DFT results

In2ZnLi2 (space group I41/amd) by DFT (r2SCAN) → ρ 5.11 g/cm3, decomposition energy (negative if stable) 51 meV per atom, cohesive energy (E_coh) 2.15 eV/atom, density of states at the Fermi level 0.31 per eV per atom
RbIBr2 (space group P21/m) by r2SCAN+rVV10 → ρ 4.08 g/cm3, decomposition energy (negative if stable) 39 meV per atom, cohesive energy (E_coh) 2.36 eV/atom [measured: RbIBr2 (orthorhombic, Pnma): density 3.84 g/cm³]
Pt3Rb2Se4 (space group Fmmm) by r2SCAN+rVV10 → ρ 7.41 g/cm3, decomposition energy (negative if stable) 14 meV per atom, cohesive energy (E_coh) 4.19 eV/atom
RhRuCaP2 (space group P4/nmm) by DFT (r2SCAN) → ρ 6.40 g/cm3, decomposition energy (negative if stable) 33 meV per atom, cohesive energy (E_coh) 5.15 eV/atom, density of states at the Fermi level 0.45 per eV per atom
RhKCs2F6 (space group Fm-3m) by r2SCAN+rVV10 → ρ 4.78 g/cm3, decomposition energy (negative if stable) -55 meV per atom, cohesive energy (E_coh) 4.07 eV/atom [measured: density 4.59 g/cm³ (elpasolite, powder)]
Al16Pt7Li6 (space group Fm-3m) by DFT (r2SCAN) → ρ 6.74 g/cm3, decomposition energy (negative if stable) 29 meV per atom, cohesive energy (E_coh) 4.49 eV/atom, density of states at the Fermi level 0.19 per eV per atom
Li2B2Se5 (space group Cmcm) by DFT (r2SCAN) → ρ 3.38 g/cm3, decomposition energy (negative if stable) 16 meV per atom, cohesive energy (E_coh) 3.73 eV/atom
PtHf2Si (space group Amm2) by rev-vdW-DF2 → ρ 13.27 g/cm3, decomposition energy (negative if stable) 76 meV per atom, density of states at the Fermi level 0.78 per eV per atom